DFT-r2SCAN gives Ag2Zn2F7 in P-1 an elastic constant (C24) of -7.0 GPa, an elastic constant (C25) of 9.5 GPa, an elastic constant (C26) of -20.6 GPa, an elastic constant (C34) of -1.4 GPa, an elastic constant (C35) of 3.9 GPa and an elastic constant (C36) of -17.1 GPa.

DFT-r2SCAN gives Ti3MoPd in Cmcm an elastic constant (C44) of 62.6 GPa, an elastic constant (C55) of 99.4 GPa and an elastic constant (C66) of 66.2 GPa.